| Crystal | Theory | Remark | Result |
|---|---|---|---|
| rhombohedral Al$_4$C$_3$ (0001)/cubic Mg$_2$Sn (111) interface | r2SCAN+rVV10 with HSE06 band edges | - | VBO (Al$_4$C$_3$ relative to Mg$_2$Sn) -1.04 eV; CBO (Al$_4$C$_3$ relative to Mg$_2$Sn) 1.06 eV |
| cubic PbF$_2$ (111)/rhombohedral Al$_2$O$_3$ (0001) interface | r2SCAN+rVV10 with HSE06 band edges | - | VBO (PbF$_2$ relative to Al$_2$O$_3$) -0.300 eV; CBO (PbF$_2$ relative to Al$_2$O$_3$) -3.07 eV |
| cubic NaBr (110)/orthorhombic CaZrO$_3$ (001) interface | r2SCAN+rVV10 with HSE06 band edges | - | VBO (NaBr relative to CaZrO$_3$) -0.465 eV; CBO (NaBr relative to CaZrO$_3$) -0.760 eV |
| hexagonal AgCoO$_2$ (0001)/rhombohedral IrF$_3$ (0001) interface | r2SCAN+rVV10 with HSE06 band edges | - | VBO (AgCoO$_2$ relative to IrF$_3$) -0.487 eV; CBO (AgCoO$_2$ relative to IrF$_3$) -0.922 eV |
| Fm-3m BaO(100) on Cmce Bi2TeO6(010) | r2SCAN+rVV10 with HSE06 band edges | - | VBO (BaO relative to Bi$_2$TeO$_6$) 0.965 eV; CBO (BaO relative to Bi$_2$TeO$_6$) 1.23 eV |
| hexagonal BeO (0001)A/trigonal MgO$_2$H$_2$ (0001) interface | r2SCAN+rVV10 with HSE06 band edges | - | VBO (BeO relative to MgO$_2$H$_2$) 0.585 eV; CBO (BeO relative to MgO$_2$H$_2$) 3.64 eV |
| tetragonal LuPO$_4$ (100)/rhombohedral RbYS$_2$ (0001) interface | r2SCAN+rVV10 with HSE06 band edges | - | VBO (LuPO$_4$ relative to RbYS$_2$) -6.08 eV; CBO (LuPO$_4$ relative to RbYS$_2$) -1.01 eV |
| Fm-3m NaCl(100) on Fm-3m SnTe(100) | r2SCAN+rVV10 with HSE06 band edges | - | VBO (NaCl relative to SnTe) -3.49 eV; CBO (NaCl relative to SnTe) 2.95 eV |
| P-3m1 ZrSe2(0001) on F-43m BN(110) | r2SCAN+rVV10 with HSE06 band edges | - | VBO (ZrSe$_2$ relative to BN) 2.32 eV; CBO (ZrSe$_2$ relative to BN) -2.63 eV |
| F-43m CdTe(110) on P-4m2 CdZnTe2(100) [zincblende (110)] | r2SCAN+rVV10 with HSE06 band edges | - | VBO (CdTe relative to CdZnTe$_2$) -0.0727 eV; CBO (CdTe relative to CdZnTe$_2$) -0.311 eV |
| orthorhombic Al$_2$TiO$_5$ (010)/orthorhombic SrGd$_2$O$_4$ (001) interface | r2SCAN+rVV10 with HSE06 band edges | 4f levels left out | VBO (Al$_2$TiO$_5$ relative to SrGd$_2$O$_4$) -0.784 eV; CBO (Al$_2$TiO$_5$ relative to SrGd$_2$O$_4$) -1.15 eV |
| cubic CdF$_2$ (110)/anosovite-type Ta$_3$N$_5$ (001) interface | r2SCAN+rVV10 with HSE06 band edges | - | VBO (CdF$_2$ relative to Ta$_3$N$_5$) -2.64 eV; CBO (CdF$_2$ relative to Ta$_3$N$_5$) 0.347 eV |
| cubic PbS (100)/bixbyite Dy$_2$O$_3$ (110) interface | r2SCAN+rVV10 with HSE06 band edges | 4f levels left out | VBO (PbS relative to Dy$_2$O$_3$) 2.66 eV; CBO (PbS relative to Dy$_2$O$_3$) -2.39 eV |
| cubic ZnS (110)/chalcopyrite AgGaTe$_2$ (101) interface | r2SCAN+rVV10 with HSE06 band edges | - | VBO (ZnS relative to AgGaTe$_2$) -1.64 eV; CBO (ZnS relative to AgGaTe$_2$) 0.706 eV |
| TiO$_2$ (101) (I4$_1$/amd)/foordite SnNb$_2$O$_6$ (100) interface | r2SCAN+rVV10 with HSE06 band edges | - | VBO (TiO$_2$ relative to SnNb$_2$O$_6$) -2.72 eV; CBO (TiO$_2$ relative to SnNb$_2$O$_6$) -1.61 eV |
| tetragonal AlGaAs$_2$ (100) [zincblende (110)]/palmierite-type Ba$_3$V$_2$O$_8$ (01$\bar{1}$2) interface | r2SCAN+rVV10 with HSE06 band edges | - | VBO (AlGaAs$_2$ relative to Ba$_3$V$_2$O$_8$) 3.97 eV; CBO (AlGaAs$_2$ relative to Ba$_3$V$_2$O$_8$) 0.377 eV |
| B1 MgO (100)/cubic BeS (100) interface | r2SCAN+rVV10 with HSE06 band edges | - | VBO (MgO relative to BeS) -2.15 eV; CBO (MgO relative to BeS) 0.468 eV |
| cubic Ge (110)/cubic SiGe (110) interface | r2SCAN+rVV10 with HSE06 band edges | - | VBO (Ge relative to SiGe) 0.455 eV; CBO (Ge relative to SiGe) 0.118 eV |
| B1 KF (100)/orthorhombic CdP$_2$ (100) interface, fit 2 | r2SCAN+rVV10 with HSE06 band edges | - | VBO (KF relative to CdP$_2$) -4.48 eV; CBO (KF relative to CdP$_2$) 1.81 eV |
| cubic Rb$_2$O (100)/orthorhombic GeAsSe (001) interface | r2SCAN+rVV10 with HSE06 band edges | - | VBO (Rb$_2$O relative to GeAsSe) 1.28 eV; CBO (Rb$_2$O relative to GeAsSe) 1.75 eV |
| TiO$_2$ (100) (P4$_2$/mnm)/antiferroelectric PbZrO$_3$ (011) interface | r2SCAN+rVV10 with HSE06 band edges | - | VBO (TiO$_2$ relative to PbZrO$_3$) -0.863 eV; CBO (TiO$_2$ relative to PbZrO$_3$) -1.02 eV |
| P63mc AlN(10-10) on Immm Na2PtO2(011) | r2SCAN+rVV10 with HSE06 band edges | - | VBO (AlN relative to Na$_2$PtO$_2$) 0.201 eV; CBO (AlN relative to Na$_2$PtO$_2$) 2.66 eV |
| α-CaF$_2$ (110)/cubic CuBr (110) interface | r2SCAN+rVV10 with HSE06 band edges | - | VBO (CaF$_2$ relative to CuBr) -4.61 eV; CBO (CaF$_2$ relative to CuBr) 2.69 eV |
| cubic Si (100)/tetragonal CuBSe$_2$ (101) interface | r2SCAN+rVV10 with HSE06 band edges | - | VBO (Si relative to CuBSe$_2$) 0.351 eV; CBO (Si relative to CuBSe$_2$) -0.878 eV |
| cubic NaBr (100)/rhombohedral Sr$_2$NI (0001) interface | r2SCAN+rVV10 with HSE06 band edges | - | VBO (NaBr relative to Sr$_2$NI) -1.53 eV; CBO (NaBr relative to Sr$_2$NI) 1.01 eV |
| cubic CaS (100)/tetragonal AlInP$_2$ (001) [zincblende (100)] interface | r2SCAN+rVV10 with HSE06 band edges | - | VBO (CaS relative to AlInP$_2$) -1.38 eV; CBO (CaS relative to AlInP$_2$) -0.173 eV |
| cubic BaO (100)/orthorhombic Na$_3$AgO$_2$ (001) interface | r2SCAN+rVV10 with HSE06 band edges | - | VBO (BaO relative to Na$_3$AgO$_2$) -0.405 eV; CBO (BaO relative to Na$_3$AgO$_2$) 0.527 eV |
| hexagonal LaSeF (10$\bar{1}$0)/B1 MgO (100) interface | r2SCAN+rVV10 with HSE06 band edges | - | VBO (LaSeF relative to MgO) 1.28 eV; CBO (LaSeF relative to MgO) -2.96 eV |
| bixbyite Gd$_2$O$_3$ (110)/tetragonal CuBSe$_2$ (101) interface | r2SCAN+rVV10 with HSE06 band edges | 4f levels left out | VBO (Gd$_2$O$_3$ relative to CuBSe$_2$) -2.55 eV; CBO (Gd$_2$O$_3$ relative to CuBSe$_2$) 0.497 eV |
| P63mc PbI2(0001) [4H polytype] on P-3m1 BaMg2Sb2(0001) | r2SCAN+rVV10 with HSE06 band edges | - | VBO (PbI$_2$ relative to BaMg$_2$Sb$_2$) -2.52 eV; CBO (PbI$_2$ relative to BaMg$_2$Sb$_2$) -1.49 eV |
| cubic NaBr (100)/hexagonal SrP (10$\bar{1}$0) interface | r2SCAN+rVV10 with HSE06 band edges | - | VBO (NaBr relative to SrP) -4.17 eV; CBO (NaBr relative to SrP) 0.0362 eV |
| cubic ScPdSb (100)/tetragonal Sr$_3$Ti$_2$O$_7$ (001) interface | r2SCAN+rVV10 with HSE06 band edges | - | VBO (ScPdSb relative to Sr$_3$Ti$_2$O$_7$) 2.57 eV; CBO (ScPdSb relative to Sr$_3$Ti$_2$O$_7$) -0.479 eV |